* AgC3N2H6S (space group P-1), hydrogen vacancy defect, Wyckoff 2i, at 0.4 0.34 0.5 in direct coordinates: r2SCAN+rVV10 with HSE06 band edges (remark: further charges may be stable) number of unpaired spins in charge state +1 0.00, number of unpaired spins in charge state 0 1, number of unpaired spins in charge state -1 0.00
* cassiterite (stannic oxide), oxygen interstitial: r2SCAN with HSE06 band edges number of unpaired spins in charge state +2 0.00, number of unpaired spins in charge state +1 1, number of unpaired spins in charge state 0 0.00
* scheelite-type lutetium vanadate (space group I4_1/a), lutetium interstitial: r2SCAN with HSE06 band edges number of unpaired spins in charge state +3 0.00, number of unpaired spins in charge state +2 1, number of unpaired spins in charge state +1 2, number of unpaired spins in charge state 0 1
* NaPO3 (space group P-1), interstitial O: r2SCAN with HSE06 band edges number of unpaired spins in charge state +1 1, number of unpaired spins in charge state 0 0.00, number of unpaired spins in charge state -1 1, number of unpaired spins in charge state -2 0.00
* Hf2N2S (space group P-3m1), interstitial N: r2SCAN with HSE06 band edges number of unpaired spins in charge state +1 0.00, number of unpaired spins in charge state 0 1, number of unpaired spins in charge state -1 0.00, number of unpaired spins in charge state -3 0.00
* lithium niobate-type zinc metagermanate, zinc interstitial: r2SCAN with HSE06 band edges (remark: further charges may be stable) number of unpaired spins in charge state +2 0.00, number of unpaired spins in charge state +1 1
* AlN (space group Fm-3m), Al vacancy: r2SCAN with HSE06 band edges (remark: further charges may be stable) number of unpaired spins in charge state -2 1, number of unpaired spins in charge state -3 0.00
* KTP-type KSnO(PO4), carbon dopant on an oxygen site, site at 0.11 0.82 0.53, multiplicity 4, Wyckoff letter a: r2SCAN with HSE06 band edges number of unpaired spins in charge state +2 0.00, number of unpaired spins in charge state +1 1, number of unpaired spins in charge state 0 0.00, number of unpaired spins in charge state -1 1, number of unpaired spins in charge state -2 0.00
* SrCuSeF (space group P4/nmm), magnesium dopant on a copper site: r2SCAN with HSE06 band edges number of unpaired spins in charge state +1 0.00, number of unpaired spins in charge state 0 1, number of unpaired spins in charge state -1 0.00
* CdCON2H4Cl2 (space group P-1), europium dopant on a cadmium site: r2SCAN+rVV10 with HSE06 band edges number of unpaired spins in charge state +1 6, number of unpaired spins in charge state 0 7, number of unpaired spins in charge state -2 7
* Cu2SiSeS2 (space group Imm2), copper antisite on the silicon site: r2SCAN with HSE06 band edges (remark: further charges may be stable) number of unpaired spins in charge state 0 3, number of unpaired spins in charge state -1 0.00, number of unpaired spins in charge state -2 1
* LiNb3O8 (lithium triniobate) (space group Cmcm), lithium antisite on the niobium site, Wyckoff position 4c at (0, 0.26, 0.25): r2SCAN with HSE06 band edges number of unpaired spins in charge state 0 2, number of unpaired spins in charge state -1 1, number of unpaired spins in charge state -2 0.00, number of unpaired spins in charge state -4 0.00
* high-temperature yttrium(III) borohydride, germanium dopant on a boron site: r2SCAN with HSE06 band edges number of unpaired spins in charge state +1 0.00, number of unpaired spins in charge state 0 1, number of unpaired spins in charge state -1 0.00
* BiZn2VO6 (space group P-1), vanadium vacancy defect: r2SCAN with HSE06 band edges number of unpaired spins in charge state -3 0.00, number of unpaired spins in charge state -5 0.00
* Ta2Pd3Se8 (space group Pbam), bromine dopant on a selenium site, Wyckoff position 4h (0.07, 0.38, 0.5): r2SCAN with HSE06 band edges number of unpaired spins in charge state +1 0.00, number of unpaired spins in charge state 0 1
* antiperovskite Ca3BiN, carbon dopant on a nitrogen site: r2SCAN with HSE06 band edges number of unpaired spins in charge state +1 2, number of unpaired spins in charge state 0 1, number of unpaired spins in charge state -1 0.00
* cuspidine-type Pr4Ga2O9, oxygen vacancy defect, 4e site (0.42, 0.0, 0.11): r2SCAN with HSE06 band edges (remark: further charges may be stable) number of unpaired spins in charge state +2 0.00, number of unpaired spins in charge state +1 1, number of unpaired spins in charge state 0 0.00
* ScInO3 (space group R-3), chlorine dopant on an oxygen site: r2SCAN with HSE06 band edges (remark: further charges may be stable) number of unpaired spins in charge state +1 0.00, number of unpaired spins in charge state 0 1
* Y2(CN2)3 (yttrium cyanamide) (space group R-3c), interstitial copper: r2SCAN with HSE06 band edges (remark: further charges may be stable) number of unpaired spins in charge state +2 1, number of unpaired spins in charge state +1 0.00, number of unpaired spins in charge state -1 0.00
* sulvanite-type Cu3NbTe4, copper interstitial: r2SCAN+rVV10 with HSE06 band edges number of unpaired spins in charge state +1 0.00, number of unpaired spins in charge state 0 1
* RuSbS (space group P2_1/c), bromine dopant on a sulfur site: r2SCAN with HSE06 band edges number of unpaired spins in charge state +1 0.00, number of unpaired spins in charge state 0 1, number of unpaired spins in charge state -1 0.00
* SrCaMgSbAs (space group Cmc2_1), magnesium vacancy defect: r2SCAN+rVV10 with HSE06 band edges number of unpaired spins in charge state +4 0.00, number of unpaired spins in charge state +3 1, number of unpaired spins in charge state +2 0.00, number of unpaired spins in charge state -2 0.00
* YF3 (yttrium trifluoride) (space group P6_3/m), yttrium interstitial: r2SCAN with HSE06 band edges number of unpaired spins in charge state +3 0.00, number of unpaired spins in charge state +2 1, number of unpaired spins in charge state +1 2, number of unpaired spins in charge state 0 1, number of unpaired spins in charge state -1 0.00, number of unpaired spins in charge state -3 0.00
* InGa3O6 (space group P-1), interstitial In: r2SCAN with HSE06 band edges number of unpaired spins in charge state +3 0.00, number of unpaired spins in charge state +2 1, number of unpaired spins in charge state +1 0.00